Simulation summary

DD-PBE0 on HSE06 geometries predicts that a phosphorus vacancy paired with selenium substituting for phosphorus in zinc-blende InP (F-43m, cubic) (charge +1, spin 1/2, about C1 symmetry, nucleus: P with 4 In at 2.55 to 2.56 Å, 2.56 Å from the atom with the most spin) (remark: this charge is never the stable one) has a net unpaired spin inside the atomic Voronoi polyhedron of 0.053 electrons.
r2SCAN+rVV10 on rev-vdW-DF2 geometries predicts that an ordered monolayer of the thiol C10H5F17S (R-SH → RS* + ½ H2, R = 1H,1H,2H,2H-perfluorodecyl) on clean Ir(111) single-crystal surface (2.24 molecules per square nanometre, with 1 in the computational cell) (remark: not checked against measurements; a thicker slab probably binds a little more strongly) has a reaction energy per molecule relative to the uncoated surface and gas-phase molecules (negative = favorable) of -2.76 eV.
GGA-PBEsol gives Mn/Ti(0001) (single adatom, 1.5% biaxial compression) (remark: the same calculation in r2SCAN+rVV10 missed its lab check on metal adatoms; the adatom is metastable, as it's lower once it enters or rearranges the surface; the program warned about an electronic state; functionals disagree on its spin) an adatom adsorption energy E<sub>ads</sub> (gas-phase atom as zero, negative if bound) of -3.755 eV.
DD-r2SCAN predicts that S on N's site next to a vacancy of Ga in wurtzite GaN (P63mc) (net spin 3 μB at charge +1 and 2 μB at charge 0, in a metastable form at charge 0) (remark: the spin is unsure; such barriers missed their lab check, and real ones can be far lower) has a Marcus electron-capture barrier, q = +1 of 0.99 eV and an activation barrier for capture of a hole at charge 0, Marcus model of 0.27 eV.
r²SCAN gives an oxygen vacancy paired with sulfur substituting for oxygen in monoclinic Ga<sub>2</sub>O<sub>3</sub> (O sites with 3 Ga ligands, mean bond length 1.91 Å, and 4 Ga ligands, mean bond length 2.01 Å, net spin moment 0 μB when the charge is +2 and 1 μB when it is +1, metastable geometry at charge +1) (remark: one charge is never the lowest (negative U); one charge would lose its carrier to a band) a total mass-weighted distortion ΔQ (+2/+1) of 2.20 amu^½ Å and a maximum atomic displacement between charge states +2 and +1 of 0.12 Å.
LAK on r2SCAN geometries predicts that an O atom (bonded to 3 In at 2.00 to 2.12 Å) in amorphous form of In<sub>2</sub>O<sub>3</sub> (quenched sample no. 5, free of defects) (remark: such values missed their lab check; a learned potential made the glass) has a C_Q(¹⁷O) of 5.35 MHz.
r2SCAN+rVV10 predicts that a surface O atom (bonded to Si, and to Si of the adsorbate; level with the adsorbate-free surface's top heavy atom; one of 2 alike) beside the adsorbed product of the step O-H* + O-Si(SiCl3)Cl2* → (O)2Si(SiCl3)Cl* + HCl (earlier: Si2Cl6 binds at O-H and loses Cl as HCl; SiCl3 = trichlorosilyl) on OH/H-terminated Si(100)-(2×1) (one of each per dimer, all OH on the same side of the dimer row) (θ = 0.85 nm⁻²) (remark: the surface is metastable, as it has a lower form; the product may have lower forms) has an oxygen–silicon bond length of 1.67 Å and an O–Si bond length to the adsorbate of 1.63 Å.
r2SCAN+rVV10 gives wurtzite Zn0.67Mg0.33O with Al on 12.5% of the cation sites and compensating vacancies on 6.25% of the cation sites (stress-free, one quasi-random Zn23Mg16Al6O48 cell, uniform polarization reversal through the layered hexagonal structure) (remark: not checked against measurements) an activation barrier for ferroelectric switching of 23.7 meV per formula unit and an energy difference between the reversed and initial states at fixed dopant positions of -1.6 meV per formula unit.